| formula | symmetry | system | experimental value | theory | theoretical widest gap near the Fermi level [eV] | theoretical gap between filled and empty levels [eV] |
|---|---|---|---|---|---|---|
| Zn2SeTe | Cm, monoclinic | substitutional Br on the Te site (site 2 of 3), 1/9 substitution | undoped ZnSe0.5Te0.5 (alloy, F-43m): band gap 2.12 eV | BLYP | 0.951 | 0.000 |